Computed values

hexagonal SrZnSi(0001) surface in P6_3/mmc, No. 194, terminated by half a layer of Sr over ZnSi / DFT (r2SCAN) / out-of-plane displacement of outer strontium atoms (positive away from the slab centre) -0.38 Å
cubic Cu2O(111) surface in Fd-3m, No. 227, terminated by half a layer of Cu over O / DFT (r2SCAN) / out-of-plane displacement of outer copper atoms (positive away from the slab centre) -1.28 Å
tetragonal BaSr2SnO(100) surface in P4/mmm, No. 123, terminated by half a layer of BaSrO over SrSn / r2SCAN+rVV10 / out-of-plane displacement of outer barium atoms (positive away from the slab centre) -0.03 Å / out-of-plane displacement of outer strontium atoms (positive away from the slab centre) -0.36 Å / out-of-plane displacement of outer oxygen atoms (positive away from the slab centre) -0.26 Å
orthorhombic Pd3Se(001) surface in Cmcm, No. 63, terminated by half a layer of Pd over Pd2Se / DFT (r2SCAN) / out-of-plane displacement of outer palladium atoms (positive away from the slab centre) -0.34 Å
orthorhombic Ti6Ge5(110) surface in Ibam, No. 72, terminated by Ge over Ge and Ge / DFT (r2SCAN) / out-of-plane displacement of outer germanium atoms (positive away from the slab centre) 0.12 Å
alpha-Sr2VO4(110) surface in I4/mmm, No. 139, terminated by half a layer of O over Sr2VO2 / DFT (r2SCAN) / out-of-plane displacement of outer oxygen atoms (positive away from the slab centre) -0.20 Å
orthorhombic La2Zn2O5(001) surface in Pnma, No. 62, terminated by 2 O over 2 O, O and Zn / DFT (r2SCAN) / out-of-plane displacement of outer oxygen atoms (positive away from the slab centre) -2.35 Å
rhombohedral ZnPtF6(01-12) surface in R-3, No. 148, terminated by half a layer of F over 2 F and ZnPt / DFT (r2SCAN) / out-of-plane displacement of outer fluorine atoms (positive away from the slab centre) 0.06 Å
orthorhombic Y6Ru2In(101) surface in Immm, No. 71, terminated by half a layer of In over Ru / DFT (r2SCAN) / out-of-plane displacement of outer indium atoms (positive away from the slab centre) -0.34 Å
hexagonal Zr5Ga3(10-10) surface in P6_3/mcm, No. 193, terminated by Ga over Zr / DFT (r2SCAN) / out-of-plane displacement of outer gallium atoms (positive away from the slab centre) -0.01 Å
tetragonal ScRh2Ge(112) surface in I4/mmm, No. 139, terminated by ScRh2Ge over ScRh2Ge / DFT (r2SCAN) / out-of-plane displacement of outer rhodium atoms (positive away from the slab centre) -0.20 Å / out-of-plane displacement of outer scandium atoms (positive away from the slab centre) 0.11 Å / out-of-plane displacement of outer germanium atoms (positive away from the slab centre) -0.02 Å
orthorhombic SrCaTi2O6(210) surface in Pmc2_1, No. 26, terminated by O over O and O / DFT (r2SCAN) / out-of-plane displacement of outer oxygen atoms (positive away from the slab centre) 0.19 Å
NiRh2Se4 in C2/m, (20-1) surface, ending in Se over Rh, Se and Ni / DFT (r2SCAN) / out-of-plane displacement of outer selenium atoms (positive away from the slab centre) -0.07 Å
orthorhombic EuNbO3(110) surface in Imma, No. 74, terminated by half a layer of Nb over O / DFT (r2SCAN) / out-of-plane displacement of outer niobium atoms (positive away from the slab centre) -0.62 Å
monoclinic PbTi3O7(101) surface in P2_1/m, No. 11, terminated by O over Ti / DFT (r2SCAN) / out-of-plane displacement of outer oxygen atoms (positive away from the slab centre) 0.11 Å
Sc2AsSe in R-3m, (10-11) surface, ending in half a plane of Se over Sc / DFT (r2SCAN) / out-of-plane displacement of outer selenium atoms (positive away from the slab centre) 0.01 Å
monoclinic Sc6SiTe5(10-1) surface in C2/m, No. 12, terminated by Sc over Sc4SiTe5 / DFT (r2SCAN) / out-of-plane displacement of outer scandium atoms (positive away from the slab centre) -0.56 Å
1T-ZrSe2(0001) surface, terminated by Se over Zr / r2SCAN+rVV10 / out-of-plane displacement of outer selenium atoms (positive away from the slab centre) 0.01 Å
Ba2SiTe2S2 in P21/m, (10-1) surface, ending in Ba over Te / r2SCAN+rVV10 / out-of-plane displacement of outer barium atoms (positive away from the slab centre) -0.25 Å
monoclinic SiSe2(100) surface in P2_1/c, No. 14, terminated by 2 Se over Si / r2SCAN+rVV10 / out-of-plane displacement of outer selenium atoms (positive away from the slab centre) -0.02 Å
orthorhombic CaRhSn2(001) surface in Cmcm, No. 63, terminated by Sn over CaRh / DFT (r2SCAN) / out-of-plane displacement of outer tin atoms (positive away from the slab centre) -0.09 Å
orthorhombic Ti3SnC(010) surface in Cmcm, No. 63, terminated by Sn over 2 Ti / DFT (r2SCAN) / out-of-plane displacement of outer tin atoms (positive away from the slab centre) -0.08 Å
tetragonal CuGaGeTe4(100) surface in I-4, No. 82, terminated by 2 Te over CuGaGe / r2SCAN+rVV10 / out-of-plane displacement of outer tellurium atoms (positive away from the slab centre) -0.10 Å
trigonal Li3PrBi2(01-11) surface in P-3m1, No. 164, terminated by half a layer of Li over Li and Bi / DFT (r2SCAN) / out-of-plane displacement of outer lithium atoms (positive away from the slab centre) -0.53 Å
Heusler Ni2ZnGe(110) surface, terminated by Ni2ZnGe over Ni2ZnGe / DFT (r2SCAN) / out-of-plane displacement of outer nickel atoms (positive away from the slab centre) -0.12 Å / out-of-plane displacement of outer zinc atoms (positive away from the slab centre) 0.19 Å / out-of-plane displacement of outer germanium atoms (positive away from the slab centre) 0.09 Å
monoclinic C4H6DyFO6(110) surface in C2/m, No. 12, terminated by O over DyHO / r2SCAN+rVV10 / out-of-plane displacement of outer oxygen atoms (positive away from the slab centre) -0.34 Å
monoclinic Ca3Al2P4(110) surface in C2/c, No. 15, terminated by Ca over P / DFT (r2SCAN) / out-of-plane displacement of outer calcium atoms (positive away from the slab centre) -0.17 Å
tetragonal TbCrO4(110) surface in I4_1/amd, No. 141, terminated by 2 O over TbCr, pattern: 1 of 2 that end so / DFT (r2SCAN) / out-of-plane displacement of outer oxygen atoms (positive away from the slab centre) 0.05 Å
Zn2TiO4 in P4322, (110) surface, ending in half a plane of Zn over O / DFT (r2SCAN) / out-of-plane displacement of outer zinc atoms (positive away from the slab centre) -0.72 Å
monoclinic SrCa(O2)2(10-1) surface in C2, No. 5, terminated by 2 O over SrCa / DFT (r2SCAN) / out-of-plane displacement of outer oxygen atoms (positive away from the slab centre) 0.01 Å
monoclinic La2IrAgZn(001) surface in P2_1/m, No. 11, terminated by LaAgZn over Ir / DFT (r2SCAN) / out-of-plane displacement of outer zinc atoms (positive away from the slab centre) -0.25 Å / out-of-plane displacement of outer silver atoms (positive away from the slab centre) -0.13 Å / out-of-plane displacement of outer lanthanum atoms (positive away from the slab centre) -0.09 Å
rhombohedral Ca4MnF10(10-11) surface in R-3m, No. 166, terminated by F over F, Ca, F, Ca, F, F and Mn / r2SCAN+U / out-of-plane displacement of outer fluorine atoms (positive away from the slab centre) -0.09 Å